[r²SCAN+rVV10] monoclinic (P21/c) ZrO2, clamped to the polar phase's (001) plane at -1% biaxial strain, in its own lowest orientation: effective coordination number of Zr = 6.7, mean bond length of Zr = 2.132 Å, effective coordination number of O = 3.4, mean bond length of O = 2.132 Å
[r²SCAN+rVV10] SrZrO3 with the perovskite structure, stress-free, space group Pnma (remark: not checked against measurements): effective coordination number of Zr = 6, largest displacement of Zr from its ideal site = 0.00 Å, largest displacement of O from its ideal site = 0.45 Å
[r²SCAN+rVV10] CaZrO3 with the perovskite structure, (001) film at -3% biaxial strain, space group P21/m (remark: not checked against measurements): effective coordination number of Zr = 5.9, largest displacement of Zr from its ideal site = 0.00 Å, largest displacement of O from its ideal site = 0.70 Å
[r²SCAN+rVV10] monoclinic ZrO2 (P21/c) with uncompensated O vacancies on 1.56% of O sites, clamped to the polar phase's (111) plane at +2% biaxial strain, in its own lowest orientation, Zr32O63 cell: effective coordination number of Zr = 6.6, mean bond length of Zr = 2.140 Å, effective coordination number of O = 3.4, mean bond length of O = 2.137 Å
[r²SCAN+rVV10] tetragonal (P42/nmc) HfO2 with Zr on 75% of the cation sites, stress-free, one quasi-random Zr24Hf8O64 cell: effective coordination number of Zr = 6.7, mean bond length of Zr = 2.155 Å, effective coordination number of Hf = 6.6, mean bond length of Hf = 2.143 Å, effective coordination number of O = 3.3, mean bond length of O = 2.152 Å
[r²SCAN+rVV10] monoclinic ZrO2 (P21/c) with uncompensated O vacancies on 3.12% of O sites, stress-free, Zr32O62 cell: effective coordination number of Zr = 6.5, mean bond length of Zr = 2.141 Å, effective coordination number of O = 3.4, mean bond length of O = 2.141 Å
[r²SCAN+rVV10] polar orthorhombic (Pca21) ZrO2 with N on 3.12% of the anion sites and compensating vacancies on 1.56% of the O sites, (111) film at 0% biaxial strain, Zr32O61N2 cell: effective coordination number of Zr = 6.7, mean bond length of Zr = 2.147 Å, effective coordination number of O = 3.4, mean bond length of O = 2.146 Å, effective coordination number of N = 3.8, mean bond length of N = 2.138 Å
[r²SCAN+rVV10] rutile TiO2/ZrO2 (100) superlattice, 1 and 3 cation planes in turn, stress-free, space group P2 (remark: not checked against measurements): effective coordination number of Zr = 6, largest displacement of Zr from its ideal site = 0.09 Å, largest displacement of O from its ideal site = 0.12 Å